{"compound": "δ-WN", "space_group": "P-6m2", "system": "(11-20) surface, 8.5 Å film", "method": "r2SCAN", "work function [eV]": 4.5, "measured": "WN (phase not stated): work function = 5 eV (capacitor top electrode material)"}
{"compound": "CoIr2", "space_group": "C2/c", "system": "(001) surface, 8.6 Å film", "method": "r2SCAN", "remark": "doubtful", "work function [eV]": 5.3}
{"compound": "HfZrNbN3", "space_group": "Imm2", "system": "(010) surface, 6.7 Å film", "method": "PBEsol", "work function [eV]": 2.5}
{"compound": "Ga₃Y", "space_group": "P6₃/mmc, hexagonal", "system": "(0001) surface plane, 4.5 Å film", "method": "PBEsol", "work function [eV]": 3.8}
{"compound": "Heusler MnCo2Sb", "space_group": "Fm-3m", "system": "(110) surface, 6.3 Å film", "method": "PBEsol", "work function [eV]": 4.6}
{"compound": "titanium monosilicide (TiSi)", "space_group": "Cmmm, orthorhombic", "system": "(010) surface plane, 6.2 Å film", "method": "PBE+rVV10L", "work function [eV]": 3.7}
{"compound": "hcp Sc", "space_group": "P63/mmc", "system": "(0001) surface, 5.2 Å film", "method": "PBE", "work function [eV]": 3.3, "measured": "Sc (hcp, P63/mmc): work function = 3.5 eV"}
{"compound": "indium metal (In)", "space_group": "I4/mmm, tetragonal", "system": "(001) surface plane, 6.7 Å film", "method": "r2SCAN+D3(BJ)", "remark": "doubtful", "work function [eV]": 4.3, "measured": "In (I4/mmm): work function = 4.1 eV (approximate)"}
{"compound": "SnSi2CGe2", "space_group": "I-4m2", "system": "(100) surface, 5.5 Å film", "method": "WC", "work function [eV]": 4.8}
{"compound": "WMoSi4", "space_group": "Cmmm", "system": "(010) surface, 3.9 Å film", "method": "PBEsol", "work function [eV]": 4.5}
{"compound": "Ti2PdZn", "space_group": "P4/mmm", "system": "(110) surface, 4.5 Å film", "method": "rev-vdW-DF2", "work function [eV]": 4.7}
{"compound": "Al₆NbTi", "space_group": "C2/m, monoclinic", "system": "(010) surface plane, 5.8 Å film", "method": "r2SCAN", "work function [eV]": 4.4}